DFT results

compound; symmetry; theory; result
Na5O5Pa; C2/m, monoclinic; DFT-r2SCAN; "mean Bader basin volume (Na) 9.0 Å³; mean Bader basin volume (Pa) 16.1 Å³; mean Bader basin volume (O) 18.9 Å³"
Ba2In5SnSr3; P-6m2, hexagonal; DFT-r2SCAN; "mean Bader basin volume (Ba) 33.5 Å³; mean Bader basin volume (Sr) 23.0 Å³; mean Bader basin volume (In) 34.4 Å³; mean Bader basin volume (Sn) 67.8 Å³"
CuO24P6Sn2Ti3; P1, triclinic; r²SCAN+U; "mean Bader basin volume (Cu) 9.3 Å³; mean Bader basin volume (Ti) 6.8 Å³; mean Bader basin volume (Sn) 24.1 Å³; mean Bader basin volume (P) 2.8 Å³; mean Bader basin volume (O) 15.5 Å³"
Bi2La4SbTe; P2/m, monoclinic; r²SCAN+rVV10; "mean Bader basin volume (La) 24.9 Å³; mean Bader basin volume (Bi) 46.5 Å³; mean Bader basin volume (Sb) 45.6 Å³; mean Bader basin volume (Te) 44.2 Å³"
N2OSc6; C2/m, monoclinic; DFT-r2SCAN; "mean Bader basin volume (Sc) 14.2 Å³; mean Bader basin volume (O) 12.7 Å³; mean Bader basin volume (N) 15.3 Å³"
C2H12F6N2O6P2U2; P-1; r²SCAN+rVV10; "mean Bader basin volume (N) 11.7 Å³; mean Bader basin volume (H) 4.7 Å³; mean Bader basin volume (U) 15.9 Å³; mean Bader basin volume (C) 7.6 Å³; mean Bader basin volume (P) 3.7 Å³; mean Bader basin volume (O) 15.8 Å³"
AlSnZn11; C2/m, monoclinic; DFT-r2SCAN; "mean Bader basin volume (Zn) 15.5 Å³; mean Bader basin volume (Al) 11.6 Å³; mean Bader basin volume (Sn) 23.9 Å³"
SrBiRuO6; P-31c; DFT-r2SCAN; "mean Bader basin volume (Sr) 17.9 Å³; mean Bader basin volume (Bi) 13.4 Å³; mean Bader basin volume (Ru) 9.8 Å³; mean Bader basin volume (O) 15.5 Å³"
Al2CaGeO6; C2/c, monoclinic; DFT-r2SCAN; "mean Bader basin volume (Ca) 12.4 Å³; mean Bader basin volume (Al) 3.4 Å³; mean Bader basin volume (Ge) 8.1 Å³; mean Bader basin volume (O) 15.8 Å³"
Mg2Pd3Zr; P4/mmm, tetragonal; DFT-r2SCAN; "mean Bader basin volume (Mg) 5.6 Å³; mean Bader basin volume (Zr) 14.5 Å³; mean Bader basin volume (Pd) 24.6 Å³"
AsBi2Hf4Sb; P-3m1, trigonal; DFT-r2SCAN; "mean Bader basin volume (Hf) 16.0 Å³; mean Bader basin volume (Bi) 33.9 Å³; mean Bader basin volume (Sb) 31.7 Å³; mean Bader basin volume (As) 26.2 Å³"
FeSiZr; P4/nmm, tetragonal; DFT-r2SCAN; "mean Bader basin volume (Zr) 14.9 Å³; mean Bader basin volume (Fe) 12.5 Å³; mean Bader basin volume (Si) 19.5 Å³"